[PBEsol with a finer k-mesh on r2SCAN+rVV10 geometries] a shorted capacitor of polar (Pca21) ZrO2 (001) between VO2-ended SrVO3(001) electrodes, 8 cation planes thick, cubic perovskite SrVO3 strained to fit the film, abrupt single-domain model, polarization counted from cubic fluorite (remark: the same calculation in HSE06 missed its lab check; the electrode is strained by up to 6.3%; an electrode reconstructed; sensitive to spin): Schottky barrier for electrons Φ_Bn (P away from the contact) = 1.04 eV, electron barrier Φ_e at the interface with positive bound polarization charge = 2.12 eV, p-type SBH (polarization away from the interface) = 2.82 eV, hole barrier Φ_h at the interface with positive bound polarization charge = 1.74 eV
[RPBE on r2SCAN+rVV10 geometries] W/o-Hf0.5Zr0.5O2/W stack in short circuit ((001)-oriented Pca2_1 film, (110)-oriented metal), thickness 8 cation layers, ordered alloy, in-plane biaxial strain +2%, bcc-W strained to the film's lattice, single domain, abrupt interfaces, cubic fluorite as the polarization reference (remark: the same calculation in HSE06 missed its lab check): Schottky barrier for electrons Φ_Bn (P away from the contact) = 1.34 eV, electron barrier Φ_e at the interface with positive bound polarization charge = 1.66 eV, p-type SBH (polarization away from the interface) = 2.76 eV, hole barrier Φ_h at the interface with positive bound polarization charge = 2.44 eV
[HSE06 band edges on the r2SCAN+rVV10 line-up] short-circuited Rh(111)/Hf0.5Zr0.5O2(111)/Rh(111) capacitor with the film in the ferroelectric Pca2_1 phase, 8 cation planes in the ordered alloy film, lattice mismatch taken up by straining the fcc rhodium, sharp-interface monodomain model, polarization relative to the cubic fluorite parent (remark: this method missed its lab check): Schottky barrier for electrons Φ_Bn (P away from the contact) = 2.49 eV, electron barrier Φ_e at the interface with positive bound polarization charge = 2.60 eV, p-type SBH (polarization away from the interface) = 3.26 eV, hole barrier Φ_h at the interface with positive bound polarization charge = 3.15 eV
[PBEsol on r2SCAN+rVV10 geometries] Pd/o-HfO2/Pd stack in short circuit ((001)-oriented Pca2_1 film, (111)-oriented metal), monodomain ferroelectric 8 cation layers thick, fcc Pd strained to be commensurate with it, sharp interfaces, zero of polarization at cubic fluorite (remark: the same calculation in HSE06 missed its lab check; the electrode is strained by up to 5.3%; an electrode reconstructed): Schottky barrier for electrons Φ_Bn (P away from the contact) = 2.49 eV, electron barrier Φ_e at the interface with positive bound polarization charge = 2.87 eV, p-type SBH (polarization away from the interface) = 1.93 eV, hole barrier Φ_h at the interface with positive bound polarization charge = 1.55 eV
[PBEsol with a finer k-mesh on r2SCAN+rVV10 geometries] a shorted capacitor of wurtzite GaN (0001) between Cr(110) electrodes, 8 cation planes thick, bcc Cr strained to fit the film, single domain (remark: the same calculation in HSE06 missed its lab check; an interface reacted; sensitive to spin; carriers spilled into the film in r2SCAN+rVV10, so barriers and fields reflect a pinned band edge, not the interface; in GaN, electron barriers came out too high and hole barriers too low): Schottky barrier for electrons Φ_Bn (P away from the contact) = -0.27 eV, electron barrier Φ_e at the interface with positive bound polarization charge = 1.15 eV, p-type SBH (polarization away from the interface) = 2.16 eV, hole barrier Φ_h at the interface with positive bound polarization charge = 0.74 eV
[HSE06 band edges on the r2SCAN+rVV10 line-up] a shorted capacitor of polar (Pca21) HfO2 (111) between W-ended WN(0001) electrodes, 6 cation planes thick, NiAs-type WN strained to fit the film, abrupt single-domain model, polarization counted from cubic fluorite (remark: this method missed its lab check; the electrode is strained by up to 5.0%): Schottky barrier for electrons Φ_Bn (P away from the contact) = 2.05 eV, electron barrier Φ_e at the interface with positive bound polarization charge = 2.77 eV, p-type SBH (polarization away from the interface) = 4.07 eV, hole barrier Φ_h at the interface with positive bound polarization charge = 3.35 eV
[PBEsol with a finer k-mesh on r2SCAN+rVV10 geometries] hexagonal wurtzite AlN(0001) slab between the Ta-terminated (111) surfaces of two TaC electrodes shorted together, monodomain ferroelectric 8 cation layers thick, rocksalt-structured TaC strained to be commensurate with it, sharp interfaces (remark: the same calculation in HSE06 missed its lab check): Schottky barrier for electrons Φ_Bn (P away from the contact) = 2.23 eV, electron barrier Φ_e at the interface with positive bound polarization charge = 1.45 eV, p-type SBH (polarization away from the interface) = 1.97 eV, hole barrier Φ_h at the interface with positive bound polarization charge = 2.75 eV
[RPBE on r2SCAN+rVV10 geometries] T-phase (P4mm) PbTiO3 (001) layer between two grounded Pt (001) contacts, 21 cation planes thick, ending in TiO2, fcc Pt strained to fit the film, abrupt single-domain model (remark: the same calculation in HSE06 missed its lab check; a band edge may be pinned at the Fermi level): Schottky barrier for electrons Φ_Bn (P away from the contact) = 0.74 eV, electron barrier Φ_e at the interface with positive bound polarization charge = 0.28 eV, p-type SBH (polarization away from the interface) = 1.03 eV, hole barrier Φ_h at the interface with positive bound polarization charge = 1.49 eV
[HSE06 band edges on the r2SCAN+rVV10 line-up] a shorted capacitor of tetragonal (P4mm) BaTiO3 (001) between SrO-ended SrRuO3(001) electrodes, 17 cation planes thick, ending in TiO2, at -1% biaxial strain, cubic perovskite SrRuO3 strained to fit the film, abrupt single-domain model (remark: this method missed its lab check; sensitive to spin; a band edge is near the Fermi level in r2SCAN+rVV10, so carriers may spill into the film): Schottky barrier for electrons Φ_Bn (P away from the contact) = 1.65 eV, electron barrier Φ_e at the interface with positive bound polarization charge = 0.65 eV, p-type SBH (polarization away from the interface) = 1.71 eV, hole barrier Φ_h at the interface with positive bound polarization charge = 2.70 eV
[PBEsol on r2SCAN+rVV10 geometries] a shorted capacitor of polar (Pca21) Hf0.5Zr0.5O2 (001) on Ti-ended TiN(111) and under W(110), 8 cation planes thick, ordered alloy, rock-salt TiN and bcc W strained to fit the film, abrupt single-domain model, polarization counted from cubic fluorite, polarized toward the top interface (remark: the same calculation in HSE06 missed its lab check): Schottky barrier for electrons Φ_Bn (P away from the contact) = 0.93 eV, electron barrier Φ_e at the interface with positive bound polarization charge = 1.61 eV, p-type SBH (polarization away from the interface) = 3.13 eV, hole barrier Φ_h at the interface with positive bound polarization charge = 2.45 eV
[HSE06 band edges on the r2SCAN+rVV10 line-up] short-circuited Cu(001)/Hf0.5Zr0.5O2(001)/Cu(001) capacitor with the film in the ferroelectric Pca2_1 phase, 8 cation planes in the ordered alloy film, lattice mismatch taken up by straining the fcc copper, sharp-interface monodomain model, polarization relative to the cubic fluorite parent (remark: this method missed its lab check): Schottky barrier for electrons Φ_Bn (P away from the contact) = 2.30 eV, electron barrier Φ_e at the interface with positive bound polarization charge = 2.37 eV, p-type SBH (polarization away from the interface) = 3.46 eV, hole barrier Φ_h at the interface with positive bound polarization charge = 3.39 eV
[LDA on r2SCAN+rVV10 geometries] tetragonal P4mm PbTiO3(001) slab between two Ir-terminated IrAl(001) contacts held at the same potential, 16 cation planes thick, ending in TiO2 below and PbO above, CsCl-type IrAl strained to fit the film, abrupt single-domain model, polarized toward the top interface (remark: the same calculation in HSE06 missed its lab check; the electrode is strained by up to 8.3%): Schottky barrier for electrons Φ_Bn (P away from the contact) = 0.56 eV, electron barrier Φ_e at the interface with positive bound polarization charge = 0.52 eV, p-type SBH (polarization away from the interface) = 1.08 eV, hole barrier Φ_h at the interface with positive bound polarization charge = 1.12 eV